an isolated pair of neutral N and Bi atoms, lowest electronic state found, positive if the Bi end is positive by scalar-relativistic r2SCAN -> dipole moment μ at an interatomic distance of 1.1 Å -1.28 D, dipole moment μ at an interatomic distance of 1.2 Å 0.20 D, dipole moment μ at an interatomic distance of 1.3 Å 1.31 D, dipole moment μ at an interatomic distance of 1.4 Å 2.12 D, dipole moment μ at an interatomic distance of 1.5 Å 2.72 D, dipole moment μ at an interatomic distance of 1.6 Å 3.16 D
one Mo atom on a suspended 1H-MoS₂ monolayer having a single upper-face S vacancy, with 2% biaxial tensile strain by HSE06+rVV10 on r2SCAN+rVV10 geometries (remark: not checked against measurements; the top is a crossing of two electronic states) -> Ea for penetration of the sheet from above, from the landing site 2.82 eV, out-of-plane diffusion barrier across the sheet from the bottom side, from the landing site 0.99 eV
wurtzite GaN with La on 8.33% of the cation sites, (0001) film at +2% biaxial strain, one quasi-random Ga44La4N48 cell, lowest unconstrained path found for polarization reversal in 48 formula units by HSE06 on r2SCAN+rVV10 geometries -> calculated band gap (at the transition state) 2.59 eV
Si(CH₃)(OH)₂–OSi(OH)₃ + HF·H₃O⁺ (aqueous Si–O cleavage, low-k OSG cluster model), 3 further explicit waters, etchant at 1 mol/L, its parts already together, associative path by LC-ωPBE-D3(BJ)/SMD//B3LYP-D4 (remark: this method missed its lab check) -> Gibbs free energy of association of the separated reactants into the reactant complex at 25 °C 17.7 kJ/mol, ΔG‡(TS1) relative to separated reactants (Si–F formation + 2 H transfers, 25 °C) 60.6 kJ/mol, G_rel of the 1st intermediate (adduct, T = 25 °C, referenced to separated reactants) 29.4 kJ/mol, G(TS2) − G(separated reactants) for H transfer at 25 °C 52.3 kJ/mol, ΔG of the second intermediate vs. separated reactants (adduct, 25 °C) 50.0 kJ/mol, ΔG(INT3, adduct) vs. separated reactants at 25 °C 43.9 kJ/mol
germanium triphosphide [R-3m], r2SCAN structure by r2SCAN + SOC + Boltzmann transport with a constant mean free path (remark: the same calculation in r2SCAN missed its lab check) -> 1/(e·abs(mean RH)) at 295 K 2.81 ×10²² cm⁻³, Hall mobility per nanometre of carrier mean free path (T = 295 K) 1.01 cm²/Vs
InGaZnO₄ in a low-density amorphous state at 5.53 g/cm³, O atom (bonded to 1 In and 2 Ga at 1.85 to 2.28 Å), defect-free, quenched sample 4 by HSE06 on r2SCAN geometries (remark: such values missed their lab check; a learned potential made the glass) -> ¹⁷O quadrupole coupling constant (C_Q) 5.85 MHz
amorphous SiO₂ surface with an OH density of 4.1 nm⁻², reaction O-H* + Ru(C6H6)(chd) → O-Ru(C6H6)(chd·H)* (Ru(C6H6)(chd) = (benzene)(1,3-cyclohexadiene)ruthenium) at a full inhibitor layer of bis(dimethylamino)dimethylsilane (bound by SiMe2(NMe2)2 + H* → SiC4H12N* + C2H7N; 2.1 per nm²), less one molecule per cell,, 1.45 nm² cell, gas at 10 Pa by transition-state theory on optB88-vdW//r2SCAN+rVV10 (remark: not checked against measurements; from a constrained structure, not a true saddle; one patch of a glass that a learned potential made; the product can fall back, so it assumes a further step that takes 1 s; the reference layer relaxed to a lower form; the slab has a lower form; with estimated vibrations) -> lg(r_net / s⁻¹) per site, competing pathways excluded, T = 150 °C -11.8, lg(r_net / s⁻¹) per site, competing pathways excluded, T = 250 °C -10.6, lg(r_net / s⁻¹) per site, competing pathways excluded, T = 350 °C -11.2
pristine anatase TiO₂(101), ordered monolayer of the thiol C11H24S (R-SH → RS* + H*, R = undecyl, H* on a surface anion), 5.17 molecules per nm², 2 per cell by rev-vdW-DF2 (remark: this kind of calculation missed its lab check; such tilts were far too large; protons moved, so the layer isn't quite the equation's product) -> average tilt of the tails away from the perpendicular to the surface 31 °